{"compound": "SnSeTe", "system": "sheet", "method": "GGA-PBE", "remark": "doubtful", "work function [eV]": 5.4}
{"compound": "HfWS2Se2", "system": "sheet", "method": "GGA-PBEsol", "remark": "doubtful", "work function [eV]": 5.6}
{"compound": "TaNbS2Se2", "system": "free-standing 2D crystal", "method": "r²SCAN", "work function [eV]": 5.1}
{"compound": "VSSe", "system": "free-standing 2D crystal", "method": "LDA", "remark": "doubtful", "work function [eV]": 5.0}
{"compound": "SnCuO2", "system": "free-standing 2D crystal, +2.4% uniaxial strain in its plane, at right angles to a shortest lattice vector, other dimensions held", "method": "revPBE+D3(BJ)+U", "work function [eV]": 5.2}
{"compound": "Bi3P4", "system": "free-standing 2D crystal, on the lattice of Bi3Se4", "method": "LDA", "work function [eV]": 5.7}
{"compound": "ZrTe2", "system": "free-standing 2D crystal, +1.5% biaxial strain in its plane", "method": "LDA", "work function [eV]": 5.1}
{"compound": "NbWTe4", "system": "sheet, +3% uniaxial strain along a shortest lattice vector, other dimensions held", "method": "LDA", "work function [eV]": 5.3}
{"compound": "MnPSe3", "system": "sheet", "method": "GGA-PBE", "remark": "not the ground state", "work function [eV]": 4.9}
{"compound": "HfSeTe", "system": "sheet", "method": "GGA-PBE", "work function [eV]": 4.7}
{"compound": "GeSe2", "system": "sheet", "method": "PBE+D3", "work function [eV]": 5.8}
{"compound": "TiVS4", "system": "free-standing 2D crystal", "method": "GGA-PBEsol", "work function [eV]": 5.7}
{"compound": "GaSbSeTe2", "system": "free-standing 2D crystal", "method": "rSCAN", "remark": "doubtful", "work function [eV]": 4.7}
{"compound": "TaS2", "system": "sheet", "method": "r²SCAN", "work function [eV]": 6.1}
{"compound": "MnPTe3", "system": "free-standing 2D crystal, -3% biaxial strain in its plane", "method": "LDA", "work function [eV]": 4.3}
{"compound": "TiOBr", "system": "sheet", "method": "WC", "work function [eV]": 4.8}